First-principles data

At the HSE06//r²SCAN+rVV10 level, (2×1)-reconstructed Ge(100) carrying one H on every dimer atom and 1.6 adsorbed HCl/nm² (surface unit cell of 1.28 nm²) (remark: a rebuilt layer, which a real surface needn't reach; r2SCAN+rVV10 missed its lab check on level shifts) shows a highest occupied level of the slab's upper half (relative to vacuum) of -5.67 eV and a lowest unoccupied level of the slab's upper half (relative to vacuum) of -3.76 eV.